Computed values

1. K2CuP (Cmcm): PBE total magnetic moment per atom 0.00 Bohr magnetons per atom
2. BaPd3Ge2 (Imma): r2SCAN total magnetic moment per atom 0.00 Bohr magnetons per atom
3. NiFe3MoO8 (Cm): r2SCAN+U (remark: the magnetic order is undecided) total magnetic moment per atom 0.00 Bohr magnetons per atom
4. RaLu2O4 (Fd-3m): HSE06 total magnetic moment per atom 0.00 Bohr magnetons per atom
5. FeCoSi (P-3m1): PBE total magnetic moment per atom 0.97 Bohr magnetons per atom
6. CsFeGeO4 (P321): r2SCAN+U total magnetic moment per atom 0.00 Bohr magnetons per atom
7. CuInS2 (Pna21): r2SCAN total magnetic moment per atom 0.00 Bohr magnetons per atom
8. Cu2MgS2 (Ibam): HSEsol total magnetic moment per atom 0.00 Bohr magnetons per atom